Simulation summary

Task: estimate the MEAM (force field) result for MnFeCo (P3m1).
Answer: wavenumber of the lowest-lying optical phonon at the Brillouin zone centre (negative if imaginary) 93.46 1/cm